Formula & Space group & Case & Method & Remark & Distance from the Rh atom to its nearest neighbour, O (charge -5) [Å] & Displacement of the Rh atom from the lattice site (charge -5) [Å] \\
\hline
ordered Hf$_{0.5}$Zr$_{0.5}$O$_{2}$ & Cmmm, #65 & substitutional rhodium on the zirconium site & DD-RSH-CAM & this charge state isn't settled & 1.98 & 1.32 \\